Calculated properties

We ran r²SCAN+rVV10 on CmSeI (Pmmn, No. 59) and found that its exfoliation energy (E_exf) is 12.2 meV Å⁻², its E_exf per atom is 51 meV atom⁻¹ and its monolayer IP is 6.53 eV.
When SnTiO3 (R-3, No. 148) is calculated with r²SCAN+rVV10, the exfoliation energy (E_exf) is 15.7 meV Å⁻², the E_exf per atom is 35 meV atom⁻¹ and the monolayer IP is 5.76 eV.
When CdTc2O8 (P-3m1) is calculated with r²SCAN+rVV10, the exfoliation energy (E_exf) is 22.9 meV Å⁻², the E_exf per atom is 68 meV atom⁻¹, the monolayer IP is 9.11 eV and the single-layer electron affinity is 5.06 eV.
When FeBaB (P4/nmm, No. 129) is calculated with r²SCAN+rVV10, the exfoliation energy (E_exf) is 48.6 meV Å⁻², the E_exf per atom is 112 meV atom⁻¹, the E_exf (unrelaxed layer) is 63.5 meV Å⁻², the single-layer electronic density of states at the Fermi energy is 0.73 per eV per atom and the monolayer WF is 2.93 eV.
When Pt2Ba6P (C2/m, No. 12) is calculated with r²SCAN+rVV10, the exfoliation energy (E_exf) is 32.2 meV Å⁻², the E_exf per atom is 196 meV atom⁻¹, the single-layer electronic density of states at the Fermi energy is 0.55 per eV per atom, the monolayer WF is 2.65 eV and the vertical distance between the top and bottom atoms of a layer is 3.30 Å.
We ran r²SCAN+rVV10 on RhPd2Te6 (P-31m, No. 162) and found that its exfoliation energy (E_exf) is 41.0 meV Å⁻², its E_exf per atom is 192 meV atom⁻¹, its single-layer electronic density of states at the Fermi energy is 0.22 per eV per atom, its monolayer WF is 5.05 eV and its vertical distance between the top and bottom atoms of a layer is 2.92 Å.
We ran r²SCAN+U+rVV10 on MnP5O15 (P21/m) and found that its exfoliation energy (E_exf) is 17.7 meV Å⁻², its E_exf per atom is 28 meV atom⁻¹, its monolayer IP is 9.70 eV and its single-layer electron affinity is 8.48 eV.
We ran r²SCAN+rVV10 on AlTe (P-6m2, No. 187) and found that its exfoliation energy (E_exf) is 13.9 meV Å⁻², its E_exf per atom is 50 meV atom⁻¹ and its monolayer IP is 5.58 eV.
When Zr5Se8 (Cm, No. 8) is calculated with r²SCAN+rVV10, the exfoliation energy (E_exf) is 22.5 meV Å⁻², the E_exf per atom is 42 meV atom⁻¹, the single-layer electronic density of states at the Fermi energy is 0.45 per eV per atom, the ΔV_vac across the monolayer is 0.57 eV and the vertical distance between the top and bottom atoms of a layer is 9.70 Å.
We ran r²SCAN+rVV10 on C20H18N4O15P2V4 (P-1, No. 2) and found that its exfoliation energy (E_exf) is 29.0 meV Å⁻², its E_exf per atom is 34 meV atom⁻¹, its monolayer IP is 3.50 eV, its single-layer electron affinity is 2.37 eV and its vertical distance between the top and bottom atoms of a layer is 12.83 Å.
When NiCa2 (Pnma, No. 62) is calculated with r²SCAN+rVV10, the exfoliation energy (E_exf) is 60.6 meV Å⁻², the E_exf per atom is 239 meV atom⁻¹, the single-layer electronic density of states at the Fermi energy is 0.47 per eV per atom, the monolayer WF is 2.99 eV and the net magnetic moment of the monolayer is 0.11 μB per formula unit.
We ran r²SCAN+rVV10 on Sn2Se3 (P-3m1, No. 164) and found that its exfoliation energy (E_exf) is 20.6 meV Å⁻², its E_exf per atom is 57 meV atom⁻¹, its single-layer electronic density of states at the Fermi energy is 0.34 per eV per atom, its monolayer WF is 5.08 eV and its vertical distance between the top and bottom atoms of a layer is 6.57 Å.